Computed values

1. hexagonal WC (space group P-6m2), -4.5% biaxial strain in the (0001) plane: GGA-PBEsol lattice strain Δd/d_0 of the (0001) planes 1.926 %
2. Sn6Ge3Si (space group R3m), +1.6% biaxial strain in the (0001) plane: GGA-PBE lattice strain Δd/d_0 of the (0001) planes -0.877 %
3. ordered Mg0.75Zn0.25O (space group #160), under biaxial strain of +2% in the (0001) plane: GGA-PBE lattice strain Δd/d_0 of the (0001) planes -0.718 %
4. TaVCSi (space group #160), under biaxial strain of +2.25% in the (0001) plane: GGA-PBE lattice strain Δd/d_0 of the (0001) planes -2.532 %
5. ordered InSe0.75S0.25 (space group #156), under biaxial strain of -2.4% in the (0001) plane: PBE+D3(BJ) lattice strain Δd/d_0 of the (0001) planes 1.796 %
6. NbP (space group #187), under biaxial strain of +0.75% in the (0001) plane: GGA-PBEsol lattice strain Δd/d_0 of the (0001) planes -0.556 %
7. Hf3Mo2WC3N3 (space group #157), under biaxial strain of +1% in the (0001) plane: GGA-PBEsol lattice strain Δd/d_0 of the (0001) planes -0.297 %
8. TaNb2MoCo8 (space group #160), under biaxial strain of -1% in the (0001) plane: GGA-PBEsol lattice strain Δd/d_0 of the (0001) planes 0.702 %
9. Hf3Ru3BiAs2 (space group #143), under biaxial strain of +3% in the (0001) plane: GGA-PBEsol lattice strain Δd/d_0 of the (0001) planes -3.146 %
10. Zr5Al2C3 (space group #166), under biaxial strain of -4.5% in the (0001) plane: GGA-PBEsol lattice strain Δd/d_0 of the (0001) planes 2.922 %
11. Cu6Zn (space group #166), under biaxial strain of -1.5% in the (0001) plane: GGA-PBEsol lattice strain Δd/d_0 of the (0001) planes 1.132 %
12. Cd4SSe2Te (space group P3m1), -0.75% biaxial strain in the (0001) plane: r²SCAN lattice strain Δd/d_0 of the (0001) planes 0.664 %
13. W2Mo (space group #164), under biaxial strain of -1.5% in the (0001) plane: GGA-PBEsol lattice strain Δd/d_0 of the (0001) planes 1.417 %
14. MgCdZn2O4 (space group #156), under biaxial strain of -0.75% in the (0001) plane: GGA-PBEsol lattice strain Δd/d_0 of the (0001) planes 0.750 %
15. ScGe2SbTe5 (space group P3m1), -0.8% biaxial strain in the (0001) plane: rVV10 lattice strain Δd/d_0 of the (0001) planes 0.646 %
16. Mg2ZnO3 (space group #164), under biaxial strain of +1.2% in the (0001) plane: LDA lattice strain Δd/d_0 of the (0001) planes -0.678 %